{"compound": "hexagonal Sc2Al", "space_group": "P63/mmc", "system": "(11-24) surface", "method": "r2SCAN meta-GGA", "γ_surf [J/m²]": 1.43}
{"compound": "orthorhombic Ca7SnN6", "space_group": "Ibam", "system": "(010) surface", "method": "r2SCAN meta-GGA", "γ_surf [J/m²]": 1.16}
{"compound": "half-Heusler ZrNiSn", "system": "(100) surface, no spin", "method": "r2SCAN+rVV10", "γ_surf [J/m²]": 2.21}
{"compound": "tetragonal Nb8Re", "space_group": "I4/mmm", "system": "(110) surface", "method": "r2SCAN meta-GGA", "γ_surf [J/m²]": 2.31}
{"compound": "B8 BaO", "system": "(10-12) surface", "method": "r2SCAN meta-GGA", "γ_surf [J/m²]": 0.65}
{"compound": "monoclinic Ca2Er3Te6", "space_group": "C2/m", "system": "(10-1) surface", "method": "r2SCAN+rVV10", "γ_surf [J/m²]": 0.52}
{"compound": "Ti3Mo3B4", "space_group": "Amm2", "system": "(131) surface", "method": "r2SCAN meta-GGA", "γ_surf [J/m²]": 3.13}
{"compound": "TlCu2Te2", "space_group": "I4/mmm", "system": "(103) surface", "method": "r2SCAN+rVV10", "γ_surf [J/m²]": 0.38}
{"compound": "trigonal BaSi2", "space_group": "P-3m1", "system": "(11-20) surface", "method": "r2SCAN meta-GGA", "γ_surf [J/m²]": 0.47}
{"compound": "Be2Sn2As3P", "space_group": "C2", "system": "(100) surface", "method": "r2SCAN meta-GGA", "γ_surf [J/m²]": 0.92}
{"compound": "tetragonal ErNiRh2B", "space_group": "P4/mmm", "system": "(100) surface, no spin", "method": "r2SCAN meta-GGA", "γ_surf [J/m²]": 2.19}
{"compound": "cubic Ga4As3P", "space_group": "P-43m", "system": "(310) surface", "method": "r2SCAN+rVV10", "γ_surf [J/m²]": 1.08}